Simulation summary

tetragonal BaLi2Se2 (I4/mmm, no. 139)
functional: HSE06
calculated energy band gap: 2.6 eV

orthorhombic NbRuRhCu (Pmmm, no. 47), at the lattice parameters of NbRuNiCu
functional: PBEsol+DMFT
calculated energy band gap: 0.0 eV